* Ca₂Sc₂Sb₂P in #139: r2SCAN+rVV10 elastic constant (C11) 146 GPa, elastic constant (C12) 15.7 GPa, elastic constant (C13) 17.4 GPa, elastic constant (C33) 126 GPa, elastic constant (C44) 20.6 GPa, elastic constant (C66) 26.2 GPa